Computed values

DD-r2SCANH gives ZrTiGe2O8 in I-4 (+1.2% biaxial strain in the (001) plane) a computed bandgap of 4.66 eV. HSEsol predicts that monoclinic ZnPdAg3 in Cm, No. 8 has a computed bandgap of 0.00 eV.